compound	space group	functional	result	expt.
intermetallic HfRh2Cd	Fm-3m, No. 225	DFT (PBEsol)	volumetric mass density 12.80 g/cc; D(E_F) 0.24 per eV per atom	-
K2SrZn2O4	C2/m	r2SCAN meta-GGA	volumetric mass density 3.95 g/cc; energy above the convex hull of competing phases 9 meV/atom; cohesive energy (E_coh) 3.83 eV per atom	-
lutetium copper sulfide LuCuS2	Pnma, No. 62	r2SCAN+D4	volumetric mass density 6.45 g/cc; energy above the convex hull of competing phases -14 meV/atom	-
lithium thallium chloride Li3TlCl6	R3, No. 146	r2SCAN+rVV10	volumetric mass density 3.51 g/cc; energy above the convex hull of competing phases 9 meV/atom; cohesive energy (E_coh) 3.15 eV per atom	-
TmRu2Al	Fm-3m	DFT (PBEsol)	volumetric mass density 10.69 g/cc; D(E_F) 0.92 per eV per atom	-
TlI3 (thallium triiodide)	R-3m, No. 166	r2SCAN+rVV10	volumetric mass density 6.15 g/cc; energy above the convex hull of competing phases 68 meV/atom; cohesive energy (E_coh) 1.99 eV per atom	-
barium zinc silicide BaZn2Si2	I4/mmm, No. 139	DFT (PBEsol)	volumetric mass density 5.46 g/cc; D(E_F) 0.18 per eV per atom	-
sodium barium bromide NaBaBr3	Cmcm, No. 63	r2SCAN meta-GGA	volumetric mass density 4.13 g/cc; energy above the convex hull of competing phases 17 meV/atom; cohesive energy (E_coh) 3.66 eV per atom	-
CdHfO3 (cadmium hafnate)	Cmcm, No. 63	DFT (PBE)	volumetric mass density 8.89 g/cc; energy above the convex hull of competing phases 113 meV/atom; cohesive energy (E_coh) 5.67 eV per atom	-
sodium strontium tantalum oxide Na2SrTa2O7	I4/mmm, No. 139	r2SCAN meta-GGA	volumetric mass density 6.41 g/cc; energy above the convex hull of competing phases 20 meV/atom; cohesive energy (E_coh) 6.26 eV per atom	-
beta-SrBr2	Fm-3m	r2SCAN meta-GGA	volumetric mass density 4.05 g/cc; energy above the convex hull of competing phases 11 meV/atom; cohesive energy (E_coh) 3.89 eV per atom	SrBr2 (P4/n): density = 4.22 g/cm³ (288 to 298 K), cohesive energy = 263.6 kcal/mol
thallium scandium oxide TlScO2	R-3m, No. 166	r2SCAN+rVV10	volumetric mass density 8.11 g/cc; energy above the convex hull of competing phases 91 meV/atom; cohesive energy (E_coh) 5.68 eV per atom	-